First-principles data

[SCAN+rVV10] Pt2Pd [No. 139], platinum-site cobalt, 1/18 substitution (remark: doubtful): net magnetic moment of the simulation cell (spin only) = 5.477 μ_B
[DFT-PBEsol] KS [No. 189], sulfur-site nitrogen (site 1 of 2), 1/18 substitution: net magnetic moment of the simulation cell (spin only) = 0.999 μ_B, highest spin magnetic moment among all atomic sites = 0.407 μ_B
[hybrid DFT (HSE06)] ScGaAl2N4 [No. 65], gallium-site germanium, 1/4 substitution (remark: doubtful): net magnetic moment of the simulation cell (spin only) = 0.250 μ_B, highest spin magnetic moment among all atomic sites = 0.092 μ_B
[DFT-PBEsol] CrTi2ZrN4 [No. 123], neutral nitrogen vacancy defect (next to 4 Ti and 2 Zr), 32-atom simulation cell (remark: doubtful): net magnetic moment of the simulation cell (spin only) = 10.63 μ_B
[WC] Al2B5N7 [No. 5], aluminum-site lead, 1/6 substitution: net magnetic moment of the simulation cell (spin only) = 0.970 μ_B, highest spin magnetic moment among all atomic sites = 0.198 μ_B
[DFT (r2SCAN)] K2RuF2Cl4 [No. 12], neutral ruthenium vacancy defect, 36-atom simulation cell: net magnetic moment of the simulation cell (spin only) = 6 μ_B, highest spin magnetic moment among all atomic sites = 1.616 μ_B
[optPBE-vdW] CsGdS2 [R-3m], Rb substituting for Cs, 1 in 7: net magnetic moment of the simulation cell (spin only) = 49 μ_B, highest spin magnetic moment among all atomic sites = 6.757 μ_B
[OFR2] As2Se3 [No. 12], arsenic-site niobium (3-fold site), 1/12 substitution (remark: doubtful: the moment doesn't fit the electron count, so bands are partly filled on this k-mesh): net magnetic moment of the simulation cell (spin only) = 0.500 μ_B, highest spin magnetic moment among all atomic sites = 0.458 μ_B
[WC] Mg2NiO4 [No. 74], nickel-site gold, 1/8 substitution: net magnetic moment of the simulation cell (spin only) = 0.939 μ_B, highest spin magnetic moment among all atomic sites = 0.309 μ_B
[DFT (r2SCAN)] BaTa6O16 [Amm2], P substituting for O (site 10 of 10), 6.25% P: net magnetic moment of the simulation cell (spin only) = 1 μ_B, highest spin magnetic moment among all atomic sites = 0.541 μ_B
[r2SCAN+D3(BJ)-ATM] MgVO3 [No. 63], magnesium-site selenium, 1/8 substitution: net magnetic moment of the simulation cell (spin only) = 6 μ_B, highest spin magnetic moment among all atomic sites = 0.782 μ_B
[DFT-PBEsol] Cs3CuF6 [No. 2], fluorine-site chlorine (site 3 of 3), 1/18 substitution: net magnetic moment of the simulation cell (spin only) = 6 μ_B, highest spin magnetic moment among all atomic sites = 1.111 μ_B
[HISS] Sc4Al3N7 [No. 12], neutral aluminum vacancy defect (site 1 of 2), 42-atom simulation cell (remark: doubtful): net magnetic moment of the simulation cell (spin only) = 3 μ_B
[DFT-PBEsol] CaLa2Se4 [No. 10], calcium-site bismuth, 1/4 substitution (remark: doubtful): net magnetic moment of the simulation cell (spin only) = 0.098 μ_B, highest spin magnetic moment among all atomic sites = 0.014 μ_B
[r2SCAN+D3(BJ)-ATM] ZrSn4S4Se6 [No. 156], selenium-site phosphorus (site 4 of 6), 1/18 substitution (remark: doubtful: the moment doesn't fit the electron count, so bands are partly filled on this k-mesh): net magnetic moment of the simulation cell (spin only) = 0.750 μ_B, highest spin magnetic moment among all atomic sites = 0.181 μ_B
[r2SCAN+rVV10] Co4B6O13 [No. 217], neutral boron vacancy defect, 46-atom simulation cell (remark: not the ground state): net magnetic moment of the simulation cell (spin only) = 27 μ_B, highest spin magnetic moment among all atomic sites = 2.747 μ_B
[DFT-PBEsol] Y2ScAlN4 [No. 82], nitrogen-site oxygen, with 6.25% oxygen (remark: doubtful: the moment doesn't fit the electron count, so bands are partly filled on this k-mesh): net magnetic moment of the simulation cell (spin only) = 0.700 μ_B, highest spin magnetic moment among all atomic sites = 0.061 μ_B
[r2SCAN+rVV10] NiSiO3 [No. 15], neutral oxygen vacancy defect (site 3 of 3), 40-atom simulation cell: net magnetic moment of the simulation cell (spin only) = 16 μ_B, highest spin magnetic moment among all atomic sites = 1.717 μ_B
[HSE06+D3(BJ)] CuC2N3 [No. 63], copper-site iridium, with 25% iridium (remark: doubtful: the moment doesn't fit the electron count, so bands are partly filled on this k-mesh): net magnetic moment of the simulation cell (spin only) = 0.889 μ_B, highest spin magnetic moment among all atomic sites = 0.403 μ_B
[DFT-PBEsol] FeCoNiAl [F-43m], neutral Ni-on-Al antisite, 32-atom cell (remark: doubtful): net magnetic moment of the simulation cell (spin only) = 36.11 μ_B
[r2SCAN+D4] AgNCO [No. 11], oxygen-site phosphorus, 1/8 substitution: net magnetic moment of the simulation cell (spin only) = 1 μ_B, highest spin magnetic moment among all atomic sites = 0.112 μ_B
[DFT-PBEsol] La2ScFeO6 [No. 2], neutral oxygen interstitial, 30-atom simulation cell (remark: not the ground state): net magnetic moment of the simulation cell (spin only) = 15 μ_B, highest spin magnetic moment among all atomic sites = 3.865 μ_B
[DFT (LDA)] Cu3Au-type Pt3In, indium-site iron, 1/8 substitution (remark: doubtful): net magnetic moment of the simulation cell (spin only) = 0.001 μ_B
[r2SCAN+rVV10] CaWO4 [No. 88], tungsten-site iron, with 25% iron: net magnetic moment of the simulation cell (spin only) = 2 μ_B, highest spin magnetic moment among all atomic sites = 1.363 μ_B
[DFT (r2SCAN)] LiAgCl2 [No. 122], chlorine-site selenium, 1/16 substitution: net magnetic moment of the simulation cell (spin only) = 1 μ_B, highest spin magnetic moment among all atomic sites = 0.322 μ_B
[DFT (r2SCAN)] Zn2SiO5 [No. 8], zinc-site aluminum, 1/8 substitution: net magnetic moment of the simulation cell (spin only) = 1 μ_B, highest spin magnetic moment among all atomic sites = 0.504 μ_B
[DFT (r2SCAN)] Ba2MgB2S6 [C2/m], neutral B vacancy, 33-atom cell: net magnetic moment of the simulation cell (spin only) = 1 μ_B, highest spin magnetic moment among all atomic sites = 0.215 μ_B
[DFT (r2SCAN)] FeCoNi2B2 [Cm], Ir substituting for Co, 1 in 6 (remark: doubtful): net magnetic moment of the simulation cell (spin only) = 25.84 μ_B
[hybrid DFT (HSE06)] BaSrTa2O7 [Immm], F substituting for O (site 4 of 5), 1 in 28 (remark: doubtful): net magnetic moment of the simulation cell (spin only) = 0.000 μ_B, highest spin magnetic moment among all atomic sites = 0.000 μ_B
[DFT-PBEsol] K4RuN6O12 [R-3], neutral N vacancy, 46-atom cell: net magnetic moment of the simulation cell (spin only) = 1 μ_B, highest spin magnetic moment among all atomic sites = 0.301 μ_B
[hybrid DFT (HSE06)] CrMn2InN [Cmmm], neutral Mn-on-Cr antisite, 30-atom cell: net magnetic moment of the simulation cell (spin only) = 2.186 μ_B, highest spin magnetic moment among all atomic sites = 3.311 μ_B
[DFT-PBEsol] Cs2GeP2 [No. 72], germanium-site antimony, 1/6 substitution: net magnetic moment of the simulation cell (spin only) = 1 μ_B, highest spin magnetic moment among all atomic sites = 0.096 μ_B